Simulation summary

crystal	space group	method	remark	alloy formation enthalpy from the R3̄c parent compounds In₂S₃ and Ga₂S₃ [meV per atom]
rhombohedral InGaS₃	R3c, No. 161	PBE+D2	doubtful: it includes the strain energy of another functional's geometry	13.63